DFT results

r²SCAN + T-matrix and Boltzmann transport predicts that the Si_{As} defect in zinc blende InAs (F-43m) (charge state -1, free-carrier scattering neglected) (remark: this method missed its lab check on dopants that give free carriers; the defect's scattering is probably a little low; the host's gap nearly or wholly closes in this functional) has a number density of defects degrading the 300 K lattice thermal conductivity by 10% of 6.2e+19 per cm³. r²SCAN-D4//ωB97X-D3(BJ) predicts that the gas-phase ion-pair formation e⁻ + tBuNH2 → NHtBu⁺ (rearranged) + H⁻ + e⁻ (parent molecule: tert-butylamine) (remark: not checked against measurements) has a 0 K thermochemical limit for the reaction of 8.40 eV. vdW-DF2 predicts that TiCl4 on θ = 0.5 ML O (threefold hollows, 2×1) on W(110) (coverage 0.88 per nm², reacted: split into TiCl3 (on O and W) and Cl (on W), 1 Ti-Cl bond opened) (remark: not checked against measurements; other products may be lower) has a reactive adsorption energy relative to the gas-phase molecule (negative = exothermic) of -1.10 eV. DFT-r2SCAN gives an O atom (bonded to 2 In and 1 Ga; 3.13 Å from the defect) at an O vacancy holding two H (charge +2; as one H on metal and a hydroxyl; the missing O was bonded to 3 In; nearest metals In at 1.8 Å, In at 2.3 Å, In at 2.3 Å, In at 3.2 Å and In at 3.6 Å) in non-crystalline In–Ga–Zn oxide with [In]:[Ga]:[Zn] = 10:1:1 (remark: not checked against measurements; a learned potential made the glass; without the cell's charged background, about 0.2 eV higher per unit of positive charge; with the core hole its sign may differ) an O 1s XPS binding energy shift (initial-state approximation) referenced to the mean of all O sites in the defect-free film of 0.24 eV and an initial-state contribution to the O 1s binding energy shift, referenced to the same atom with no defect present of 0.09 eV. DFT-r2SCAN gives an additional F atom in a-TiSi (individual cell, minimum-energy site, local environment: Ti at 2.05, 2.15, 2.16, 2.24 Å) (remark: a learned potential made the glass) a lowest of the three normal-mode frequencies of fluorine in a rigid host of 274 1/cm, a vibrational wavenumber of F in the frozen host (intermediate of three modes) of 326 1/cm and a highest of the three normal-mode frequencies of fluorine in a rigid host of 375 1/cm. DFT (LDA) gives antipolar orthorhombic (Pbca) ZrO2 doped with 6.25 cat.% Gd, charge-compensated by oxygen vacancies on 1.56% of the O sites (film constrained in plane to the (111) net of the polar phase, biaxially strained by +2%, own lowest-energy orientation, alloy modeled by one Zr30Gd2O63 SQS) (remark: not checked against measurements) a shortest pseudocubic lattice parameter of 5.059 Å, an intermediate pseudocubic lattice constant of 5.101 Å and a longest pseudocubic lattice constant of 5.252 Å. PBE0-D3(BJ) gives the gas-phase reaction HfEtCl3 → HfHCl3 + C2H4 a modulus of the imaginary harmonic frequency of the transition structure of 171 1/cm, a C-H distance of the breaking bond at the TS of 1.856 Å, a Hf-C distance of the breaking bond at the TS of 2.519 Å and a RTS(Hf-H) for bond formation of 1.841 Å. rev-vdW-DF2 gives the reaction IrCl(CO)3(g) + HCOOH(g) → Ir(s) + CO2(g) + 3 CO(g) + 1/2 H2(g) + HCl(g) (remark: this method missed its lab check, putting depositions too far uphill) a reaction energy (electronic) of 1.95 eV, a Gibbs free energy of reaction at 200 °C and 1 bar partial pressure of each gas of -0.54 eV, a Gibbs free energy of reaction at 300 °C and 1 bar partial pressure of each gas of -0.99 eV and a Gibbs free energy of reaction at 400 °C and 1 bar partial pressure of each gas of -1.44 eV. r²SCAN-D4//ωB97X-D3(BJ) gives the gas-phase ion-pair formation e⁻ + ZnCl2(py) → ZnCl2⁻ + pyridine⁺ + e⁻ (py: pyridine) (remark: not checked against measurements) a 0 K thermochemical limit for the reaction of 8.75 eV. DFT-HSE06 gives the F_{O}-N_{O} complex in sapphire (Al2O3) (ground-state structure at each charge state q) (remark: the supercell may bias an open shell's anisotropy; not checked against measurements) a formation enthalpy change ΔHf of the defect (q = +1, EF = E_VBM) at -1.5% hydrostatic volumetric strain of 97 meV, a formation enthalpy change ΔHf of the defect (q = +1, EF = E_VBM) at +1.5% hydrostatic volumetric strain of -97 meV, an E_form(ε_biax = -2%) − E_form(ε_biax = 0), (001) plane, q = +1, EF = EV of 249 meV, an E_form(ε_biax = +2%) − E_form(ε_biax = 0), (001) plane, q = +1, EF = EV of -60 meV, an E_form(ε = -1%) − E_form(ε = 0), uniaxial σ ∥ [100], q = +1, EF = EV, lowest-energy orientation of 20 meV and an E_form(ε = +1%) − E_form(ε = 0), uniaxial σ ∥ [100], q = +1, EF = EV, lowest-energy orientation of -56 meV. B2GP-PLYP-D3(BJ)//ωB97X-D3(BJ) gives the gas-phase electron-impact dissociative ionization GeH2(SiH3) + e⁻ → SiH3⁺ + GeH2 + 2e⁻ (remark: not checked against measurements) a 0 K thermochemical limit for the reaction of 10.13 eV. B3LYP-D4/C-PCM with no outer waters predicts that H3PO4(aq) (singlet, protonated at phosphoryl O ×3; ligand, in any protonation state: phosphate) has a length of the O–H bond to the most positive H atom of 0.974 Å and a ZPVE of 125.3 kJ mol⁻¹. transition-state theory on optB88-vdW//r²SCAN+rVV10 gives the reaction MoOCl3* + H2 → MoHOCl2* + HCl on amorphous HfO2 surface with 6.7 OH groups per nm² following the reaction MoOCl4 → MoOCl3* + Cl* (1.19 nm² supercell, gas pressure 10 Pa) (remark: not checked against measurements; one patch of a glass that a learned potential made; other bonds change too; the precursor's own reaction is doubtful; the reference surface relaxed to a lower form) a −kB d ln k_des/d(1/T) of the gaseous product at 250 °C of 0.29 eV and a log10 of the desorption rate constant of the gaseous product in s⁻¹ at 250 °C of 12.3. r²SCAN with HSE06 band edges predicts that the Al_{i} defect in c-Si (remark: a charge may not be stable; a lower state may be missing; such peaks were too low in GaN) has a luminescence peak if a centre of charge +2 captures an electron radiatively of 0.88 eV. ωB97M-V//ωB97X-D3(BJ) gives dissociative ionization of gaseous TaCl3I into TaCl3 + I⁺ + 2 e⁻ by electron impact (remark: not checked against measurements; includes a large, rough spin-orbit shift; a ground state's spin is unsure; spin-contaminated) a 0 K thermochemical limit for the reaction of 13.06 eV. DFT-r2SCAN gives a Zn atom (bonded to 4 O; 3.15 Å from the defect) at an O vacancy holding one H (charge +1; as H on metal; the missing O was bonded to 1 Ga and 2 Zn; nearest metals Ga at 1.7 Å, Zn at 2.0 Å, Ga at 3.0 Å, Zn at 3.1 Å and Ga at 3.7 Å) in amorphous InGaZnO4 of low density (5.53 g/cm³) (remark: not checked against measurements; a learned potential made the glass; without the cell's charged background, about 0.2 eV higher per unit of positive charge; with the core hole its sign may differ) a Zn 1s XPS binding energy shift (initial-state approximation) referenced to the mean of all Zn sites in the defect-free film of 0.26 eV and an initial-state contribution to the Zn 1s binding energy shift, referenced to the same atom with no defect present of 0.53 eV. DFT-HSE06 gives F on O's site next to P on Si's site in α-quartz SiO2 (P3221) (charge +1, spin 1/2, about C1 symmetry, nucleus: Si with 4 O at 1.59 to 1.68 Å, 2.97 Å from the atom with the most spin, mean of 2 alike) (remark: this charge is never the stable one; the isotropic part lacks core polarization) a ²⁹Si A-tensor principal component of least magnitude of 2.39 MHz, a ²⁹Si principal hyperfine coupling constant (intermediate in magnitude) of 2.79 MHz and a ²⁹Si principal hyperfine coupling constant of largest magnitude of 3.62 MHz. r²SCAN with HSE06 band edges + a polaron self-interaction correction gives the F_{O} defect in ordered Hf0.5Zr0.5O2 (P-1) (ordered alloy, Wyckoff 2i, site environment 1 Hf + 2 Zr + 1 O, d_avg = 2.20 Å) (remark: the host's gap may be too narrow; this method missed its lab check) a (1+/0) donor level above the valence band of 4.88 eV and a (1+/0) donor level below the conduction band of 0.50 eV. ωB97M-V//ωB97X-D3(BJ) predicts that the gas-phase dissociation TaCl4(OtBu)⁻ → TaCl3(OtBu)⁻ + Cl (remark: not checked against measurements; far from the other functionals; spin-contaminated) has a dissociation energy (T = 0 K) of 4.46 eV. B3LYP-D4/C-PCM with no outer waters predicts that [Zn(C3H4N2)(OH)(H2O)3]+ in aqueous media (trigonal bipyramidal, singlet, ligand bound by 1 ring N, protonated at ring N; ligand, in any protonation state: pyrazole) has a harmonic frequency of the highest-energy normal mode of 3835 1/cm. r²SCAN+rVV10//rev-vdW-DF2 predicts that the cyclic fragment cyclo[C(CH2CH3)CH2CH2CH2CH] on Ni-terminated δ-Ni2Si(100), indexed with b < a < c (remark: the same calculation in rev-vdW-DF2 missed its lab check) has an Ead (negative = bound) of -1.88 eV and a ΔE_form (ref. CH4(g) and H2(g)) of 4.77 eV. HSE06 on r²SCAN geometries predicts that an O atom (bonded to 1 In, 1 Ga and 1 Zn; 3.03 Å from the defect) at an O vacancy holding two H (charge 0; as two H on metals; the missing O was bonded to 2 Ga and 1 Zn; nearest metals Zn at 1.9 Å, Ga at 1.9 Å, Ga at 2.1 Å, Ga at 3.0 Å and Ga at 3.1 Å) in non-crystalline In–Ga–Zn oxide with [In]:[Ga]:[Zn] = 1:1:4 (remark: such values missed their lab check; a learned potential made the glass; includes a lasting rearrangement of the glass) has a C_Q(¹⁷O) of 5.81 MHz. r²SCAN+rVV10 gives non-polar orthorhombic (Pbcn) HfO2 with Si on 6.25% of the cation sites (clamped to the polar phase's (001) plane at -1% biaxial strain, in its own lowest orientation, one quasi-random Hf30Si2O64 cell) (remark: not checked against measurements) a shortest pseudocubic lattice parameter of 4.938 Å, an intermediate pseudocubic lattice constant of 5.217 Å and a longest pseudocubic lattice constant of 5.555 Å. ωB97M-V//ωB97X-D3(BJ) gives the gas-phase dissociative electron attachment e⁻ + VO(OMe) → VO + OCH3⁻ (remark: not checked against measurements) a 0 K thermochemical limit for the reaction of 2.55 eV.